We ran r2SCAN shifted to the HSE06 gap on NaLaOsO6 [P312] and found that its calculated E_onset − Eg is 0.16 eV, its optical absorption edge at 10 μm⁻¹ (direct transitions only) is 2.59 eV, its optical absorption coefficient for vertical transitions at a wavelength of 589 nm is 0.00 per μm and its ideal PCE at 0.5 μm absorber thickness (direct transitions only) is 15.5 %.